First-principles data

DFT (r2SCAN) run on YScInN3 (space group Imm2, No. 44), neutral scandium vacancy defect, supercell size: 30 atoms finished: average outward breathing displacement of the defect's nearest neighbours = 0.225 angstrom, maximum displacement of a host atom from its unrelaxed position = 0.262 angstrom
DFT (PBE) run on rock-salt ScN (space group Fm-3m), (110) surface, 16.0 Å film finished: mean nearest-neighbour distance = 2.170 angstrom, separation of the film's two opposite outermost atomic planes = 14.16 angstrom, minimum distance between any two atoms = 2.108 angstrom